## NH₂/NH-terminated β-Si₃N₄(0001) with 6.0 NH₂ nm⁻² and 6.0 NH nm⁻², surface N atom (bonded to 2 H and Si, and to Si of the adsorbate; donating an H bond to N; level with the adsorbate-free surface's top heavy atom) beside intact adsorbed SiCl2, coverage 0.67 per nm²
r2SCAN+rVV10 results
remark: at best metastable, as a reacted form is lower
smallest bond length d(N–H): 1.02 Å
longest N–H bond: 1.05 Å
d_N-Si: 1.80 Å
nitrogen–silicon bond distance to the adsorbate: 1.93 Å
H-to-acceptor separation in the H bond donated to nitrogen: 1.80 Å

## a-SiO₂ with 4.1 surface OH sites per nm², band of the skeletal bend at N bonded to two C and Si (mixed with the skeletal bend at Si bonded to two C, N and O; one mode per cell) at the reacting site after the step O-H* + SiMe3(NMe2) → O-SiMe2(NMe2)* + CH4, 1.5 nm² cell
r2SCAN+rVV10 results
remark: such values missed their lab check in r2SCAN+rVV10; one small patch, and a learned potential made the glass; noisy force constants; the product may have lower forms; less sure, as it couples to atoms that were held
harmonic frequency: 435 cm⁻¹
harmonic frequency of the deuterated isotopologue (D replacing H): 379 cm⁻¹

## gas-phase reaction Ru(cyclo[CHCHCHCHN])(EtCp) + SiF(OSiH3)3 → Ru(EtCp)F + Si(OSiH3)3(cyclo[NCHCHCHCH]), second reactant: a molecular model of a fluoride; surface modeled: silica
collision-limit rate theory on PW6B95-D3(BJ)//ωB97X-D3(BJ) results
remark: not checked against measurements; no saddle was found, and the real rate may be far lower
log10 of an upper limit on the rate constant (cm³ molecule⁻¹ s⁻¹) at 100 °C in the high-pressure limit: -41.4
log10 of an upper limit on the rate constant (cm³ molecule⁻¹ s⁻¹) at 200 °C in the high-pressure limit: -34.3
log10 of an upper limit on the rate constant (cm³ molecule⁻¹ s⁻¹) at 300 °C in the high-pressure limit: -29.8
log10 of an upper limit on the rate constant (cm³ molecule⁻¹ s⁻¹) at 400 °C in the high-pressure limit: -26.6

## Si₄O₅N₂ on (001) silicon, O atom (bonded to 2 Si at 1.64 Å with an angle of 176°; 1.0 Å from the defect's centre; 1.0 Å into the Si from the interface) at a Si vacancy (charge -2; 0.6 Å into the Si from the interface) in a stack
PBEsol ΔSCF on HSE06 geometries results
remark: atoms' shifts narrowly missed their lab check; one small model of the interface; atoms move off their sites
O 1s CLS vs. the same atom with the defect absent: -1.20 eV
initial-state contribution to the O 1s core-level shift relative to the same atom without the defect: -0.59 eV
final-state relaxation contribution to the O 1s BE shift vs. the same atom with no defect: -0.61 eV

## O interstitial defect in amorphous InGaZnO₄, cooling rate = 270 K/ps, at a site where it rests at charge 0 as a peroxide ion, with O bonded to In at 2.18 Å, In at 2.21 Å, and O bonded to In at 2.11 Å
HSE06 results
remark: a learned potential made the glass; not checked against measurements, and a related check on crystals missed; a single hole may be bound too weakly; one site in one model
transition level ε(0/1−) measured down from the CBM: 0.29 eV
transition level ε(1−/2−) measured down from the CBM: 1.47 eV
transition level ε(0/1−) measured from the VBM: 2.34 eV
transition level ε(1−/2−) measured from the VBM: 1.16 eV

## antiparallel bilayer of HfS2 on ZrS2 midway between AbC AcB and AbC BaC stacking, sites lettered from the bottom, anions in capitals, strained to a common lattice
rev-vdW-DF2 results
remark: not checked against measurements
potential step ΔV (upper minus lower vacuum): 26.7 mV

## gaseous SiBr3I⁺, doublet, cation of: tribromoiodosilane
ωB97X-D3(BJ) results
Hirshfeld atomic charge of Si: 0.29 e
Hirshfeld q_min(Br): 0.08 e
most positive bromine Hirshfeld atomic charge: 0.15 e
Hirshfeld atomic charge of I: 0.40 e
Hirshfeld spin population on the Si atom: 0.01
least positive Hirshfeld spin population of any bromine atom: 0.00

## Cl-covered Si(111), reaction SiCl2(g) + Cl* → SiCl3* (insertion in a surface bond) at a surface Si atom, 1.15 nm² cell
HSE06-D3(BJ)//r2SCAN+rVV10 with a CCSD(T) cluster correction results
remark: not checked against measurements
adsorption energy before reaction (negative if bound): -0.33 eV
ΔE_rxn from the separated reactants to the product: -0.83 eV

## surface step NiCl₂* + SiI₃* → NiCl* + SiClI₃* on the silicon-terminated (111) face of NiSi₂
harmonic transition-state theory on RPBE//rev-vdW-DF2 results
remark: only an estimate, as no saddle converged
lg(kf/s⁻¹) at 200 °C, site-normalised, unit coverages: 8.6
lg(kf/s⁻¹) at 300 °C, site-normalised, unit coverages: 9.2
lg(kf/s⁻¹) at 400 °C, site-normalised, unit coverages: 9.7
log10 of the reverse rate coefficient in s⁻¹ per surface site at 300 °C, for unit coverages of the reacting species: 10.8

## gas-phase dissociative ionization e⁻ + Mn(MeCp) → Mn + MeCp⁺ + 2 e⁻
r2SCAN-D4//ωB97X-D3(BJ) results
remark: not checked against measurements; a ground state's spin is unsure
0 K thermochemical threshold energy: 10.59 eV

## otherwise H-covered Si0.75Ge0.25(001)-2×1, strained to the lattice of Si (−1.0%), reaction Ge2H6(g) → GeH3* + GeH3* (dissociative adsorption) at the two atoms of one dimer (bare Si and bare Si), 2.36 nm² cell
ωB97M-V//r2SCAN+rVV10 results
remark: not checked against measurements; one random arrangement of the alloy
adsorption energy before reaction (negative if bound): -0.64 eV
ΔE_rxn from the separated reactants to the product: -2.78 eV

## H transfer to the surface (SiH₄* → SiH₃* + H*) on the Si-terminated (112) slab of tetragonal MoSi₂ with a preadsorbed O layer of 7.3 atoms nm⁻², 1.24 nm² cell
harmonic transition-state theory on RPBE//rev-vdW-DF2 results
remark: the surface itself rearranges; the layer rearranges into a lower form than its reference; the layer has a lower arrangement that the search missed; counts from the reactant's rearranged layer; may include a further rebuilding of the surface
log10(kf/s⁻¹) at 200 °C: 4.1
log10(kf/s⁻¹) at 300 °C: 5.4
log10(kf/s⁻¹) at 400 °C: 6.3
log10 of the reverse rate coefficient in s⁻¹ per surface site at 300 °C, for unit coverages of the reacting species: -4.4